DFT results

We ran DFT (r2SCAN) on La2Cu2O5 (P4/mmm) and found that its density is 6.73 g/cm³, its energy above competing phases is 106 meV/atom and its cohesive energy is 5.62 eV/atom.

We ran DFT-PBE on cubic KBiF₆ (Fm-3m) and found that its density is 2.87 g/cm³, its energy above competing phases is -192 meV/atom and its cohesive energy is 3.51 eV/atom.

When BaPtSb (P63/mmc) is calculated with DFT (r2SCAN), the density is 8.41 g/cm³, the energy above competing phases is 7 meV/atom, the cohesive energy is 4.51 eV/atom and the states at Fermi level is 0.88 per eV per atom.

When monoclinic RbNa(NO₃)₂ (C2) is calculated with DFT (r2SCAN), the density is 2.54 g/cm³ and the energy above competing phases is 18 meV/atom.

We ran DFT (r2SCAN) on tetragonal Th₂AlH₄ (I4/mcm) and found that its density is 8.66 g/cm³, its energy above competing phases is 39 meV/atom and its states at Fermi level is 0.21 per eV per atom.

We ran r2SCAN+U+rVV10 on hexagonal FrCrF₄ (P-62m) and found that its density is 5.57 g/cm³ and its energy above competing phases is -31 meV/atom.

When rock-salt YBi is calculated with r2SCAN+rVV10, the density is 7.94 g/cm³, the energy above competing phases is -281 meV/atom, the cohesive energy is 4.59 eV/atom and the states at Fermi level is 0.11 per eV per atom.

When cubic Li₃Ge (Fm-3m) is calculated with DFT-PBE, the density is 2.58 g/cm³, the energy above competing phases is 20 meV/atom, the cohesive energy is 2.47 eV/atom and the states at Fermi level is 0.33 per eV per atom.

When orthorhombic Na₄Mn₄P₃N (Pmmn) is calculated with DFT (r2SCAN), the density is 3.25 g/cm³, the energy above competing phases is 43 meV/atom and the cohesive energy is 3.28 eV/atom.

We ran r2SCAN+rVV10 on orthorhombic RbNi(SeH)Se (Fmm2) and found that its density is 4.66 g/cm³, its energy above competing phases is 102 meV/atom and its cohesive energy is 3.24 eV/atom.

We ran r2SCAN+U on monoclinic NiF₃ (C2/c) and found that its density is 4.49 g/cm³ and its energy above competing phases is 17 meV/atom.

When V3OsBe3 (P6mm) is calculated with DFT-PBE, the density is 7.77 g/cm³, the energy above competing phases is 72 meV/atom, the cohesive energy is 5.32 eV/atom and the states at Fermi level is 1.11 per eV per atom.

We ran r2SCAN+U on monoclinic MnCrF₆ (P2/m) and found that its density is 3.43 g/cm³ and its energy above competing phases is 46 meV/atom.

When CsWF7 (R3m) is calculated with DFT-PBE, the density is 2.37 g/cm³, the energy above competing phases is 36 meV/atom and the cohesive energy is 4.68 eV/atom.

When cubic FeMoO₄ (F-43m) is calculated with DFT (r2SCAN), the density is 2.35 g/cm³, the energy above competing phases is 103 meV/atom and the cohesive energy is 5.44 eV/atom. Measurements on FeMoO4 (β (MnMoO4 type, monoclinic), C2/m) find a density of 4.368 g/cm³ (X-ray density).

When KLaVO4 (P4/nmm) is calculated with r2SCAN+U, the density is 5.01 g/cm³ and the energy above competing phases is 19 meV/atom.